DFT results

reaction cyclo[CH(SiI)CHCHCHCH]* → (Cp)* + SiI* on Si-terminated ZrSi2(021) (axes c < a < b) by r²SCAN+rVV10//rev-vdW-DF2 (remark: the same calculation in rev-vdW-DF2 missed its lab check) => activation barrier from the adsorbed reactant 0.37 eV
hydrogen transfer to the surface (SiH4* → SiH3* + H*) on Si-terminated Mo3Si(110) with an initial Si adatom density of 8.9 nm⁻², slab cell with a surface area of 1.35 nm² by harmonic transition-state theory on r²SCAN+rVV10//rev-vdW-DF2 (remark: the same calculation in rev-vdW-DF2 missed its lab check on clean surfaces' barriers) => log10 of the forward rate constant in s⁻¹ (200 °C) 7.3, log10 of the forward rate constant in s⁻¹ (300 °C) 8.0, log10 of the forward rate constant in s⁻¹ (400 °C) 8.4, log10 of the backward rate constant in s⁻¹ (300 °C, per site at unit coverages) -0.9, log10 of the reaction probability per collision from the gas (300 °C) -3.5
Pd in place of one Cu atom 1.0 Å below the Al-terminated θ-CuAl2(001) surface by rev-vdW-DF2 (remark: this method missed its lab check on pure metals) => substitution energy (Pd taken from solid Pd, Cu returned to solid Cu) -1.39 eV, segregation energy (from the like site 3.5 Å deep, negative if this site is favored) -0.16 eV
hydrogen-passivated Si(100)-2×1 surface with one H bonded to each dimer Si atom, reaction Si-H* + InCl3 → Si-InCl2* + HCl (ligand exchange on a hydrogen-ended surface), A_cell = 1.18 nm² by RPBE//r²SCAN+rVV10 (remark: not checked against measurements; other bonds change too) => reaction energy (from the separated reactants to the separated products) 0.32 eV, reaction energy (from the separated reactants to the adsorbed products, before desorption) 0.42 eV, desorption energy of the gaseous product -0.10 eV
hydroxylated α-cristobalite SiO2(101) (single silanols, 4.9 OH/nm²), band of the Si-O stretch of OH bonded to Hf and Si (one mode per cell) at the reacting site before the step O-HfI3* + H → O-HfI2* + HI (earlier: HfI4 binds at O-H and loses I as HI), 1.6 nm² per periodic cell by r²SCAN+rVV10 (remark: such values missed their lab check in r2SCAN+rVV10; less sure, as it couples to atoms that were held) => harmonic wavenumber 817 cm-1, harmonic wavenumber with D in place of H 803 cm-1
monoclinic hafnium(IV) oxide, nearest-neighbor Li_i–In_Hf pair, charge -1, spin 1/2, about C1 symmetry, nucleus: O with 4 Hf at 2.12 to 2.28 Å, 2.14 Å from the atom with the most spin by HSE06 (remark: this charge is never the stable one) => isotropic ¹⁷O hyperfine coupling a -0.70 MHz, axial ¹⁷O hyperfine coupling b (A∥ = a + 2b) -6.84 MHz, quadrupole coupling eQVzz/h of ¹⁷O -0.51 MHz, field-gradient asymmetry η 0.29, net spin on the atom (in its Voronoi cell) 0.085 electrons, net p spin on the atom (in its PAW sphere) 0.017 electrons
Ru2Al3 (I4/mmm), unsupported (101) film with a thickness of 0.66 nm, made, atomic layers: 11, termination: Al on both faces, as-cut spacing to next Al layer: 0.58 Å, temperature: 300 K, transport direction: [010], projection: atomic spheres by r²SCAN => share of the ballistic conductance (layer 1 from the top, Al) 2.0 %, share of the ballistic conductance (layer 2 from the top, Al) 3.7 %, share of the ballistic conductance (layer 3 from the top, Ru) 26.1 %, share of the ballistic conductance (layer 4 from the top, Ru) 15.6 %, share of the ballistic conductance (layer 5 from the top, Al) 2.0 %, share of the ballistic conductance (layer 6 from the top, Al) 1.1 %
Al(iPr-amd)(C2H5)2 adsorbed at the Al-terminated Ni2Al3(10-11) surface, iPr-amd: N,N'-diisopropylacetamidinate by detailed balance with unit sticking on optB88-vdW//rev-vdW-DF2 (remark: the same calculation in rev-vdW-DF2 missed its lab check on binding energies; some starts fell apart, so it may be short-lived) => log10 of the desorption rate constant in s⁻¹ (200 °C) 2.4, log10 of the desorption rate constant in s⁻¹ (300 °C) 6.0, log10 of the desorption rate constant in s⁻¹ (400 °C) 8.4